Simulation summary

crystal & system & method & remark & result \\
\hline
non-crystalline In–Ga–Zn oxide with [In]:[Ga]:[Zn] = 1:2:1 & O atom (bonded to 1 In, 1 Ga and 2 Zn; 3.31 Å from the defect) at interstitial H (charge -1; as a hydroxyl; nearest metals Ga at 2.5 Å, In at 2.7 Å, In at 3.0 Å, Ga at 3.1 Å and Zn at 3.1 Å) & DFT (r2SCAN) & such values missed their lab check; a learned potential made the glass; it may ionize in a larger cell; metals trap two of the electrons, and in HSE06 such forms are almost never as stable as charge +1 & ¹⁷O QCC (C_Q) -0.87 MHz; quadrupolar asymmetry 0.73 \\
ferroelectric strontium bismuth tantalate & substitutional gallium impurity at the strontium site (Ga$_\text{Sr}$) & DD-RSH-CAM & - & shortest Ga–O separation, defect charge +1 1.87 angstrom; distance of the Ga atom from the lattice site, charge +1 0.90 angstrom; shortest Ga–O separation, defect charge -1 2.59 angstrom; distance of the Ga atom from the lattice site, charge -1 0.07 angstrom \\